When gas-phase elimination of atomic hydrogen from InH(OH2)⁺ yielding In(OH2)⁺ is calculated with ωB97M-V//ωB97X-D3(BJ) (remark: not checked against measurements), the dissociation energy (T = 0 K) is 0.44 eV.
We ran TASK on interstitial H near the interface of amorphous Al2O3 on amorphous InGaZn4O7 (1.2 Å into the amorphous InGaZn4O7 from interface 1, bonded to 1 O at charge +1, bonded to 1 In at charge -1) (remark: one site in one model; shallow levels aren't counted; its depth differs with its charge) and found that its stable defect charge from VBM to CBM of amorphous InGaZn4O7 is 1 e.
We ran BEEF-vdW on rev-vdW-DF2 geometries on an ordered monolayer of the alcohol C18H38O (R-OH → RO* + ½ H2, R = octadecyl) on bare Cu(111) (3.64 molecules per nm², 1 per cell) (remark: not checked against measurements) and found that its reaction energy per molecule relative to the uncoated surface and gas-phase molecules (negative = favorable) is -1.28 eV and its WF of the uncoated surface is 4.99 eV.
When an inhibitor layer of trichloro(propyl)silane (bound by Si(nPr)Cl3 → SiC3H7* + 3 Cl*) on clean (110) surface of molybdenum (0.7 molecules per nm² in a 1.54 nm² surface cell) is calculated with r2SCAN+rVV10 (remark: the first product reacted further), the fractional surface coverage by the molecules' van der Waals spheres is 0.37, the diameter of the largest opening between the molecules is 6.2 Å and the mean vertical distance from the surface to the molecules' topmost atoms is 5.2 Å.
When the reaction N-H* + HfCl4 → N-HfCl3* + HCl at a full inhibitor layer of hexafluoroacetylacetone (enol) (bound by Hhfac + NH2* → C5HO2F6* + NH3; 1.7 per nm²), less one molecule per cell, on amorphous Si3N4 with 4.3 NH2 and 4.3 NH per nm² (1.16 nm² cell) is calculated with HSE06-D3(BJ)//r2SCAN+rVV10 (remark: not checked against measurements; its edge-sharing tetrahedra may be unusually reactive; one patch of a glass that a learned potential made; the slab has a lower form), the reaction energy to the fully separated products, referenced to the separated reactants is -0.47 eV.
When an In atom (with a share of the trapped electrons; neighbours O at 2.15, 2.21, 2.30 and 2.33 Å; nearest metal Zn at 2.58 Å; 1.74 Å from the defect) at an O vacancy (charge 0; the missing O was bonded to 2 In and 2 Zn; nearest metals In at 1.7 Å, Zn at 1.8 Å, In at 2.4 Å, Ga at 3.0 Å and Zn at 3.5 Å) in amorphous InGaZnO4 (a-InGaZnO4) is calculated with HSE06 on r2SCAN geometries (remark: such values missed their lab check, which had only other elements; a learned potential made the glass; includes a lasting rearrangement of the glass), the indium-115 quadrupolar coupling C_Q is 203 MHz and the asymmetry parameter of the nuclear quadrupole interaction is 0.70.
We ran RPBE on r2SCAN geometries on an extra Re atom in amorphous Ti37Al27C36 (relaxed from the largest voids, mean over sites) (remark: not checked against measurements; a learned potential made the glass) and found that its insertion energy relative to bulk Re is 0.10 eV.
We ran DFT-HSE06 on Al_In + H near the interface of amorphous Al2O3 on amorphous In3GaZn2O8 (0.1 Å from interface 1 on the amorphous Al2O3 side) (remark: one site in one model; shallow levels aren't counted; includes a wider rearrangement of the stack; its depth differs with its charge) and found that its stable defect charge at EF − EV = 0, with EV that of a-In3GaZn2O8 is 3 e and its stable charge state with the Fermi level at the conduction band minimum of a-In3GaZn2O8 is 1 e.